zinc blende gallium monophosphide, interstitial H atom, spin state with total moment 1 μB for defect charge 0 and 0 μB for defect charge -1, metastable form of the defect at charge -1 by HISS (remark: one charge is never the lowest (negative U); such values missed their lab check) → Franck–Condon shift dFC in charge state 0, from the geometry of charge state -1 0.29 eV, Huang–Rhys factor in charge state 0, starting from the geometry of charge state -1 15, effective harmonic phonon energy of the q = 0 potential energy curve in the 0/-1 configuration coordinate diagram 19 meV, Franck–Condon shift dFC in charge state -1, from the geometry of charge state 0 0.28 eV, Huang–Rhys factor in charge state -1, starting from the geometry of charge state 0 14, effective harmonic phonon energy of the q = -1 potential energy curve in the 0/-1 configuration coordinate diagram 19 meV
MgO (Fm-3m), Pd on Mg's site, net spin 1 μB at charge -1 and 0 μB at charge -2 by HISS (remark: such values missed their lab check) → Franck–Condon shift dFC in charge state -1, from the geometry of charge state -2 1.50 eV, Huang–Rhys factor in charge state -1, starting from the geometry of charge state -2 33, effective harmonic phonon energy of the q = -1 potential energy curve in the -1/-2 configuration coordinate diagram 38 meV, Franck–Condon shift dFC in charge state -2, from the geometry of charge state -1 1.44 eV, Huang–Rhys factor in charge state -2, starting from the geometry of charge state -1 33, effective harmonic phonon energy of the q = -2 potential energy curve in the -1/-2 configuration coordinate diagram 36 meV
monoclinic zirconium(IV) oxide, Cl atom occupying an O lattice site, O site with 3 Zr ligands, mean bond length 2.09 Å, net spin moment 0 μB when the charge is +1 and 1 μB when it is 0 by HSE06 (remark: from an extrapolated curve; such values missed their lab check) → Franck–Condon shift dFC in charge state 0, from the geometry of charge state +1 0.71 eV, Huang–Rhys factor in charge state 0, starting from the geometry of charge state +1 15
β-trisilicon tetranitride (P6_3/m, no. 176), Hf atom occupying a Si lattice site next to a Ge atom occupying a Si lattice site, spin state with total moment 1 μB for defect charge -1 and 0 μB for defect charge -2, metastable form of the defect at charge -2 by HSE06 (remark: one charge is never the lowest (negative U); such values missed their lab check) → Franck–Condon shift dFC in charge state -1, from the geometry of charge state -2 1.60 eV, Huang–Rhys factor in charge state -1, starting from the geometry of charge state -2 32, effective harmonic phonon energy of the q = -1 potential energy curve in the -1/-2 configuration coordinate diagram 46 meV, Franck–Condon shift dFC in charge state -2, from the geometry of charge state -1 1.19 eV, Huang–Rhys factor in charge state -2, starting from the geometry of charge state -1 21, effective harmonic phonon energy of the q = -2 potential energy curve in the -1/-2 configuration coordinate diagram 50 meV
α-aluminum(III) oxide, N atom occupying an O lattice site, net spin moment: 1 μB for charge 0, 0 μB for charge -1 by HSE06 (remark: such values missed their lab check) → Franck–Condon shift dFC in charge state 0, from the geometry of charge state -1 1.47 eV, Huang–Rhys factor in charge state 0, starting from the geometry of charge state -1 20, effective harmonic phonon energy of the q = 0 potential energy curve in the 0/-1 configuration coordinate diagram 65 meV, Franck–Condon shift dFC in charge state -1, from the geometry of charge state 0 1.52 eV, Huang–Rhys factor in charge state -1, starting from the geometry of charge state 0 20, effective harmonic phonon energy of the q = -1 potential energy curve in the 0/-1 configuration coordinate diagram 68 meV
zinc blende gallium(III) antimonide (F-43m, no. 216), Ni atom occupying a Ga lattice site, net spin moment: 2 μB for charge -1, 1 μB for charge -2 by HSE06 (remark: such values missed their lab check) → Franck–Condon shift dFC in charge state -1, from the geometry of charge state -2 0.12 eV, Huang–Rhys factor in charge state -1, starting from the geometry of charge state -2 11, effective harmonic phonon energy of the q = -1 potential energy curve in the -1/-2 configuration coordinate diagram 10 meV, Franck–Condon shift dFC in charge state -2, from the geometry of charge state -1 0.11 eV, Huang–Rhys factor in charge state -2, starting from the geometry of charge state -1 11, effective harmonic phonon energy of the q = -2 potential energy curve in the -1/-2 configuration coordinate diagram 10 meV
B4 zinc monoxide, Te atom occupying an O lattice site, net spin moment: 0 μB for charge +6, 1 μB for charge +5 by DD-r2SCAN (remark: the same atoms are lower as another defect; it has rearranged away from the named sites; one charge is never the lowest (negative U); an unsure charge correction; such values missed their lab check) → Franck–Condon shift dFC in charge state +6, from the geometry of charge state +5 2.45 eV
wurtzite AlN (P63mc), Ca on Al's site next to a vacancy of Al, net spin 2 μB at charge +2 and 1 μB at charge +1 by DD-r2SCAN (remark: the same atoms are lower as another defect; such values missed their lab check) → Franck–Condon shift dFC in charge state +2, from the geometry of charge state +1 0.86 eV, Huang–Rhys factor in charge state +2, starting from the geometry of charge state +1 14, effective harmonic phonon energy of the q = +2 potential energy curve in the +2/+1 configuration coordinate diagram 53 meV, Franck–Condon shift dFC in charge state +1, from the geometry of charge state +2 0.82 eV, Huang–Rhys factor in charge state +1, starting from the geometry of charge state +2 13, effective harmonic phonon energy of the q = +1 potential energy curve in the +2/+1 configuration coordinate diagram 54 meV
cubic boron monoarsenide (F-43m, no. 216), interstitial Au atom by r2SCAN with HSE06 band edges (remark: a lower state may be missing; a charge may not be stable; unreliable, as a larger cell changes the relaxation energy greatly) → E_rel (h⁺ capture at q = 0) 0.33 eV, avg. phonon energy (h⁺ capture at q = 0) 24 meV
C (Fd-3m), Co on C's site, net spin 2 μB at charge -1 and 3 μB at charge -2 by HSE06 (remark: such values missed their lab check) → Franck–Condon shift dFC in charge state -1, from the geometry of charge state -2 0.22 eV, Huang–Rhys factor in charge state -1, starting from the geometry of charge state -2 4.1, effective harmonic phonon energy of the q = -1 potential energy curve in the -1/-2 configuration coordinate diagram 54 meV, Franck–Condon shift dFC in charge state -2, from the geometry of charge state -1 0.23 eV, Huang–Rhys factor in charge state -2, starting from the geometry of charge state -1 4.2, effective harmonic phonon energy of the q = -2 potential energy curve in the -1/-2 configuration coordinate diagram 55 meV
anatase titanium(IV) oxide, N atom occupying an O lattice site, net spin moment: 0 μB for charge +7, 1 μB for charge +6 by r²SCAN (remark: it has rearranged away from the named sites; the same atoms are lower as another defect; one charge is never the lowest (negative U); an unsure charge correction; from an extrapolated curve; such values missed their lab check) → Franck–Condon shift dFC in charge state +6, from the geometry of charge state +7 1.86 eV, Huang–Rhys factor in charge state +6, starting from the geometry of charge state +7 32
α-quartz silicon(IV) oxide, interstitial H atom next to a vacancy on the Si sublattice, spin state with total moment 1 μB for defect charge 0 and 0 μB for defect charge -1, metastable form of the defect at charge -1 by r²SCAN (remark: such values missed their lab check) → Franck–Condon shift dFC in charge state 0, from the geometry of charge state -1 1.95 eV, Huang–Rhys factor in charge state 0, starting from the geometry of charge state -1 50, effective harmonic phonon energy of the q = 0 potential energy curve in the 0/-1 configuration coordinate diagram 35 meV, Franck–Condon shift dFC in charge state -1, from the geometry of charge state 0 2.15 eV, Huang–Rhys factor in charge state -1, starting from the geometry of charge state 0 34, effective harmonic phonon energy of the q = -1 potential energy curve in the 0/-1 configuration coordinate diagram 58 meV
HfZrO4 (hafnium zirconate) (Pc, no. 7), vacancy on the O sublattice next to a La atom occupying a Zr lattice site, at an O site coordinated by 1 Hf and 2 Zr (mean distance 2.11 Å), magnetic moment 0 μB in charge state +1 and 1 μB in charge state 0 by HISS (remark: such values missed their lab check) → Franck–Condon shift dFC in charge state +1, from the geometry of charge state 0 1.19 eV, Huang–Rhys factor in charge state +1, starting from the geometry of charge state 0 35, effective harmonic phonon energy of the q = +1 potential energy curve in the +1/0 configuration coordinate diagram 29 meV, Franck–Condon shift dFC in charge state 0, from the geometry of charge state +1 1.22 eV, Huang–Rhys factor in charge state 0, starting from the geometry of charge state +1 34, effective harmonic phonon energy of the q = 0 potential energy curve in the +1/0 configuration coordinate diagram 31 meV
β-gallium sesquioxide (C2/m, no. 12), vacancy on the O sublattice next to a C atom occupying an O lattice site, first O site 4-coordinate by Ga, mean 2.01 Å, second O site 3-coordinate by Ga, mean 1.87 Å, spin-only moments 0 μB (charge +2) and 1 μB (charge +1), charge +1 in a higher-lying local minimum by HISS (remark: one charge is never the lowest (negative U); such values missed their lab check) → Franck–Condon shift dFC in charge state +2, from the geometry of charge state +1 2.47 eV
InGaZnO4 (P2/m), F on O's site next to W on In's site, with its cations ordered, on the In site with 6 O neighbours at a mean 2.19 Å and the O site with 1 Ga + 3 In neighbours at a mean 2.15 Å, net spin 1 μB at charge +3 and 2 μB at charge +2 by HISS (remark: the pair isn't bound at some charges; such values missed their lab check) → Franck–Condon shift dFC in charge state +3, from the geometry of charge state +2 1.17 eV, Huang–Rhys factor in charge state +3, starting from the geometry of charge state +2 43, effective harmonic phonon energy of the q = +3 potential energy curve in the +3/+2 configuration coordinate diagram 23 meV, Franck–Condon shift dFC in charge state +2, from the geometry of charge state +3 1.26 eV, Huang–Rhys factor in charge state +2, starting from the geometry of charge state +3 46, effective harmonic phonon energy of the q = +2 potential energy curve in the +3/+2 configuration coordinate diagram 24 meV
hexagonal lanthanum sesquioxide (P-3m1, no. 164), Cr atom occupying a La lattice site, net spin moment: 3 μB for charge 0, 4 μB for charge -1 by DD-r2SCAN (remark: such values missed their lab check) → Franck–Condon shift dFC in charge state 0, from the geometry of charge state -1 1.83 eV, Franck–Condon shift dFC in charge state -1, from the geometry of charge state 0 1.95 eV
bixbyite diindium trioxide (Ia-3, no. 206), Mn atom occupying an In lattice site, indium site having 6 oxygen neighbours, mean distance 2.18 Å, excess of spin-up over spin-down worth 3 μB at charge +1 and 4 μB at charge 0, charge 0 relaxed to a metastable form by HISS (remark: such values missed their lab check) → Franck–Condon shift dFC in charge state +1, from the geometry of charge state 0 1.33 eV, Huang–Rhys factor in charge state +1, starting from the geometry of charge state 0 29, effective harmonic phonon energy of the q = +1 potential energy curve in the +1/0 configuration coordinate diagram 42 meV, Franck–Condon shift dFC in charge state 0, from the geometry of charge state +1 1.49 eV, Huang–Rhys factor in charge state 0, starting from the geometry of charge state +1 40, effective harmonic phonon energy of the q = 0 potential energy curve in the +1/0 configuration coordinate diagram 35 meV
zinc blende SiGe (F-43m, no. 216), interstitial O atom next to an interstitial H atom, ordered compound, not a random alloy, M_tot(q = 0) = 1 μB, M_tot(q = -1) = 0 μB by HSE06 (remark: one charge is never the lowest (negative U); such values missed their lab check) → Franck–Condon shift dFC in charge state 0, from the geometry of charge state -1 0.35 eV, Huang–Rhys factor in charge state 0, starting from the geometry of charge state -1 21, effective harmonic phonon energy of the q = 0 potential energy curve in the 0/-1 configuration coordinate diagram 16 meV, Franck–Condon shift dFC in charge state -1, from the geometry of charge state 0 0.48 eV, Huang–Rhys factor in charge state -1, starting from the geometry of charge state 0 20, effective harmonic phonon energy of the q = -1 potential energy curve in the 0/-1 configuration coordinate diagram 24 meV
cubic Y2O3 (Ia-3), interstitial H, net spin 1 μB at charge 0 and 0 μB at charge -1, in a metastable form at charge 0 by DD-r2SCAN (remark: one charge is never the lowest (negative U); such values missed their lab check) → Franck–Condon shift dFC in charge state 0, from the geometry of charge state -1 1.41 eV, Huang–Rhys factor in charge state 0, starting from the geometry of charge state -1 39, effective harmonic phonon energy of the q = 0 potential energy curve in the 0/-1 configuration coordinate diagram 32 meV, Franck–Condon shift dFC in charge state -1, from the geometry of charge state 0 1.62 eV, Huang–Rhys factor in charge state -1, starting from the geometry of charge state 0 42, effective harmonic phonon energy of the q = -1 potential energy curve in the 0/-1 configuration coordinate diagram 35 meV
α-quartz germanium(IV) oxide (P3_121, no. 152), Ti atom occupying a Ge lattice site, net spin moment: 1 μB for charge +1, 0 μB for charge 0 by HSE06 (remark: the same atoms are lower as another defect; from an extrapolated curve; such values missed their lab check) → Franck–Condon shift dFC in charge state +1, from the geometry of charge state 0 1.05 eV, Huang–Rhys factor in charge state +1, starting from the geometry of charge state 0 28
wurtzite GaN (P63mc), Ge on Ga's site next to Mn on Ga's site, net spin 3 μB at charge +2 and 4 μB at charge +1 by HISS (remark: the pair isn't bound at some charges; such values missed their lab check) → Franck–Condon shift dFC in charge state +2, from the geometry of charge state +1 0.59 eV, Huang–Rhys factor in charge state +2, starting from the geometry of charge state +1 11, effective harmonic phonon energy of the q = +2 potential energy curve in the +2/+1 configuration coordinate diagram 48 meV, Franck–Condon shift dFC in charge state +1, from the geometry of charge state +2 0.75 eV, Huang–Rhys factor in charge state +1, starting from the geometry of charge state +2 13, effective harmonic phonon energy of the q = +1 potential energy curve in the +2/+1 configuration coordinate diagram 52 meV
zinc blende gallium monoarsenide (F-43m, no. 216), Ir atom occupying a Ga lattice site, net spin moment: 1 μB for charge +1, 2 μB for charge 0 by HSE06 (remark: the spin is unsure; such values missed their lab check) → Franck–Condon shift dFC in charge state +1, from the geometry of charge state 0 0.14 eV, Huang–Rhys factor in charge state +1, starting from the geometry of charge state 0 11, effective harmonic phonon energy of the q = +1 potential energy curve in the +1/0 configuration coordinate diagram 13 meV, Franck–Condon shift dFC in charge state 0, from the geometry of charge state +1 0.15 eV, Huang–Rhys factor in charge state 0, starting from the geometry of charge state +1 10, effective harmonic phonon energy of the q = 0 potential energy curve in the +1/0 configuration coordinate diagram 13 meV
cubic indium monophosphide (F-43m, no. 216), Mn atom occupying an In lattice site, net spin moment: 4 μB for charge 0, 5 μB for charge -1 by DD-r2SCAN (remark: depends on the cell's size; such values missed their lab check) → Franck–Condon shift dFC in charge state 0, from the geometry of charge state -1 0.06 eV, Huang–Rhys factor in charge state 0, starting from the geometry of charge state -1 3.1, effective harmonic phonon energy of the q = 0 potential energy curve in the 0/-1 configuration coordinate diagram 13 meV, Franck–Condon shift dFC in charge state -1, from the geometry of charge state 0 0.07 eV, Huang–Rhys factor in charge state -1, starting from the geometry of charge state 0 3.6, effective harmonic phonon energy of the q = -1 potential energy curve in the 0/-1 configuration coordinate diagram 16 meV
Si2N2O (disilicon dinitride oxide) (Cmc2_1, no. 36), N-on-O antisite, spin state with total moment 2 μB for defect charge +1 and 1 μB for defect charge 0, metastable form of the defect at charge 0 by r²SCAN (remark: one charge would lose its carrier to a band; such values missed their lab check) → Franck–Condon shift dFC in charge state 0, from the geometry of charge state +1 0.66 eV
monoclinic HfO2 (P21/c), interstitial Ni, net spin 0 μB at charge +2 and 1 μB at charge +1 by HSE06 (remark: a lower electronic state was found; such values missed their lab check) → Franck–Condon shift dFC in charge state +2, from the geometry of charge state +1 1.35 eV, Huang–Rhys factor in charge state +2, starting from the geometry of charge state +1 26, effective harmonic phonon energy of the q = +2 potential energy curve in the +2/+1 configuration coordinate diagram 47 meV, Franck–Condon shift dFC in charge state +1, from the geometry of charge state +2 1.36 eV, Huang–Rhys factor in charge state +1, starting from the geometry of charge state +2 29, effective harmonic phonon energy of the q = +1 potential energy curve in the +2/+1 configuration coordinate diagram 43 meV
4H-carborundum, interstitial H atom next to a vanadium atom occupying a Si lattice site, quasi-cubic Si site, spin moment 1 μB in charge state -1 and 2 μB in charge state -2 by r²SCAN (remark: such values missed their lab check) → Franck–Condon shift dFC in charge state -1, from the geometry of charge state -2 0.31 eV, Huang–Rhys factor in charge state -1, starting from the geometry of charge state -2 3.7, effective harmonic phonon energy of the q = -1 potential energy curve in the -1/-2 configuration coordinate diagram 76 meV, Franck–Condon shift dFC in charge state -2, from the geometry of charge state -1 0.31 eV, Huang–Rhys factor in charge state -2, starting from the geometry of charge state -1 3.7, effective harmonic phonon energy of the q = -2 potential energy curve in the -1/-2 configuration coordinate diagram 74 meV
bixbyite scandium sesquioxide, interstitial H atom, net spin moment: 0 μB for charge +1, 1 μB for charge 0 by r²SCAN (remark: one charge is never the lowest (negative U); from an extrapolated curve; such values missed their lab check) → Franck–Condon shift dFC in charge state 0, from the geometry of charge state +1 3.18 eV
diamond cubic elemental silicon, interstitial Na atom next to substitutional C, net spin moment: 0 μB for charge +1, 1 μB for charge 0 by DD-r2SCAN (remark: a lower electronic state was found; one charge is never the lowest (negative U); the pair isn't bound at some charges; from an extrapolated curve; such values missed their lab check) → Franck–Condon shift dFC in charge state 0, from the geometry of charge state +1 0.50 eV
cubic zinc monoselenide, As atom occupying a Se lattice site, net spin moment: 0 μB for charge +1, 1 μB for charge 0 by HSE06 (remark: from an extrapolated curve; such values missed their lab check) → Franck–Condon shift dFC in charge state +1, from the geometry of charge state 0 0.47 eV
BN (F-43m), Mn on B's site, net spin 4 μB at charge 0 and 5 μB at charge -1 by r²SCAN (remark: such values missed their lab check) → Franck–Condon shift dFC in charge state 0, from the geometry of charge state -1 0.50 eV, Huang–Rhys factor in charge state 0, starting from the geometry of charge state -1 4.9, effective harmonic phonon energy of the q = 0 potential energy curve in the 0/-1 configuration coordinate diagram 89 meV, Franck–Condon shift dFC in charge state -1, from the geometry of charge state 0 0.54 eV, Huang–Rhys factor in charge state -1, starting from the geometry of charge state 0 5.0, effective harmonic phonon energy of the q = -1 potential energy curve in the 0/-1 configuration coordinate diagram 94 meV
germanium-I, substitutional P next to substitutional As, net spin moment: 0 μB for charge +2, 1 μB for charge +1 by r²SCAN (remark: the pair isn't bound at some charges; from an extrapolated curve; such values missed their lab check) → Franck–Condon shift dFC in charge state +1, from the geometry of charge state +2 0.19 eV, Huang–Rhys factor in charge state +1, starting from the geometry of charge state +2 14
rhombohedral LaAlO3 (R-3c), vacancy of Al, net spin 1 μB at charge 0 and 0 μB at charge -1 by HISS (remark: the same atoms are lower as another defect; one charge is never the lowest (negative U); such values missed their lab check) → Franck–Condon shift dFC in charge state 0, from the geometry of charge state -1 1.59 eV, Huang–Rhys factor in charge state 0, starting from the geometry of charge state -1 60, effective harmonic phonon energy of the q = 0 potential energy curve in the 0/-1 configuration coordinate diagram 23 meV, Franck–Condon shift dFC in charge state -1, from the geometry of charge state 0 1.75 eV, Huang–Rhys factor in charge state -1, starting from the geometry of charge state 0 52, effective harmonic phonon energy of the q = -1 potential energy curve in the 0/-1 configuration coordinate diagram 30 meV